Calculated properties

DFT-r2SCAN run on Ni3SiP12 in R-3, #148 finished: V/N = 15.3 Å^3/atom
r²SCAN+rVV10 run on AgCu4O5 in I4/m, #87 finished: ρ = 6.95 g/cc, signed distance to the hull of all other phases (positive above) = 168 meV/atom, cohesive energy Ec = 3.93 eV per atom
DFT-r2SCAN run on Re2B3 in P6_3/mmc, #194 finished: bulk modulus B0 = 359 GPa
DFT-r2SCAN run on pyrochlore Pb4Ru4O13, element: O finished: average binding energy Eb of O in the voids of the host lattice = -0.350 eV per atom, relative volume change on filling with oxygen = 1.3 %, energy above competing phases after full O insertion = 25 meV/atom
DFT-r2SCAN run on SrAcAlTiO6 in F-43m, #216 finished: V/N = 11.7 Å^3/atom
r²SCANh run on Ga15HfSn7IrO40 in P1, #1 finished: total magnetic moment per atom = 0.00 Bohr magnetons per atom
DFT-r2SCAN run on molybdenum monoboride (210) in Pnma, #62 finished: workfunction = 4.79 eV
DFT-HSE06 run on SiS2 in P21/c finished: theoretical bandgap = 4.51 eV